| compound | space group | case | functional | peak figure of merit with electrons at 300 K for the calculated lattice |
|---|---|---|---|---|
| chalcopyrite ZnSnAs2 | I-42d | temperature: 300 | derived from AMSET without the carriers' screening of phonons (r2SCAN's bands fitted to HSE06's, with spin-orbit coupling), and from the phonons' Boltzmann equation (r2SCAN) | 0.0189 |
| ZnAl2GeN4 | I-42m | - | derived from AMSET without the carriers' screening of phonons (r2SCAN's bands fitted to HSE06's, with spin-orbit coupling), and from the phonons' Boltzmann equation (r2SCAN) | 0.002 |
| tetragonal ordered BeTe0.75Se0.25 | P-4m2 | - | derived from AMSET without the carriers' screening of phonons (r2SCAN's bands fitted to HSE06's, with spin-orbit coupling), and from the phonons' Boltzmann equation (r2SCAN+rVV10) | 0.005 |
| beta-NaFeO2-type zinc germanium dinitride | - | - | derived from AMSET without the carriers' screening of phonons (r2SCAN's bands fitted to HSE06's, with spin-orbit coupling), and from the phonons' Boltzmann equation (r2SCAN) | 0.002 |